Simulation summary

Zr (P6$_{3}$/mmc), F–vacancy complex, F at a site neighboring 5 Zr | PBEsol on rescaled r2SCAN geometries (remark: not checked against measurements) | binding energy of interstitial F to the vacancy (positive if they attract, without zero-point energy): 0.56 eV | binding energy of interstitial F to the vacancy (positive if they attract, with zero-point energy from r2SCAN): 0.56 eV
PtAl$_{2}$ (Fm-3m), one F atom captured by the Pt monovacancy, F at a site neighboring 2 Al | RPBE on rescaled r2SCAN geometries (remark: not checked against measurements; the lowest interstitial has a host atom off its site, which may take a high barrier to reach; in the undisturbed crystal it would dissolve less, bind to vacancies more strongly and perhaps move faster) | binding energy of interstitial F to the vacancy (positive if they attract, without zero-point energy): 1.70 eV | binding energy of interstitial F to the vacancy (positive if they attract, with zero-point energy from r2SCAN): 1.70 eV
WSi$_{2}$ (I4/mmm), one F atom captured by the Si monovacancy, F with 1 W and 4 Si neighbors | r2SCAN+rVV10 on rescaled r2SCAN geometries (remark: not checked against measurements) | binding energy of interstitial F to the vacancy (positive if they attract, without zero-point energy): 4.36 eV | binding energy of interstitial F to the vacancy (positive if they attract, with zero-point energy from r2SCAN): 4.39 eV